When InAuTe2 in No. 121 is calculated with r2SCAN+rVV10 and r2SCAN (remark: signs depend on the cell's orientation), the piezoelectric constant e14 is -0.01 C/m2 and the piezoelectric constant e36 is -0.02 C/m2.
When Sn2P2Se6 in No. 7 is calculated with r2SCAN+rVV10 and r2SCAN (remark: signs depend on the cell's orientation), the piezoelectric constant e11 is -0.58 C/m2, the piezoelectric constant e12 is -0.62 C/m2, the piezoelectric constant e13 is -0.31 C/m2, the piezoelectric constant e15 is 0.51 C/m2, the piezoelectric constant e24 is 0.37 C/m2 and the piezoelectric constant e26 is -0.22 C/m2.